Computed values

BaGeF4 (P4/mmm) by HSE06 => conduction-band effective mass 0.56 m_0
ordered Sn0.8Ge0.2S (I4) by r²SCAN => conduction-band effective mass 0.25 m_0
GaAlN2 (P3m1), at 9 GPa by LDA => conduction-band effective mass 0.26 m_0
ordered Cd0.6Zn0.4Se0.4Te0.6 (Imm2) by HLE16 => conduction-band effective mass 0.15 m_0